Computed values

rev-vdW-DF2 gives CdCl2-type CdBr2 in R-3m (+2.4% biaxial strain in the (0001) plane, other dimensions held) a mean nearest-neighbour (NN) spacing of 2.826 Å, a d_min(Cd–first shell) of 2.826 Å and a longest center-to-vertex distance in the Cd coordination polyhedron of 2.826 Å.
PBEsol gives cubic AsB in F4̄3m (cell parameters taken from BP) a mean nearest-neighbour (NN) spacing of 1.958 Å and a mean distance d_avg of the 4 nearest atoms from the As site of 1.958 Å.
PBEsol gives D022 Al₃V (-2.4% uniaxial deformation along [110], cell otherwise fixed) a mean nearest-neighbour (NN) spacing of 2.580 Å, a d_min(V–first shell) of 2.580 Å and a longest center-to-vertex distance in the V coordination polyhedron of 2.768 Å.
r²SCAN gives antifluorite Mg₂Si (-2.25% (001) biaxial strain, out-of-plane dimension fixed) a mean nearest-neighbour (NN) spacing of 2.699 Å, a d_min(Si–first shell) of 2.699 Å and a longest center-to-vertex distance in the Si coordination polyhedron of 2.699 Å.